DFT results

## a-SiO2, one CH4 molecule, diffusion bottleneck of a single cell, in an Si9O9 ring, centered 2.59 Å from the closest atom of the guest-free glass, closest contact d(H–O) = 2.31 Å
r2SCAN+rVV10 results
remark: a learned potential made the glass
length of the hop over the barrier: 3.6 Å
largest net move of an atom of the glass in the hop over the barrier: 0.2 Å
barrier of that single hop from its shallower side (at coarser settings): 0.16 eV
barrier of that single hop from its deeper side (at coarser settings): 0.45 eV